Computed values

Q: What does DFT-r2SCAN give for a germanium atom occupying an arsenic lattice site in Sr5As3 (space group #193) (1 in every 12 substituted)?
A: The DOS near E_F (about ±0.4 eV) is 0.240 states/eV per atom.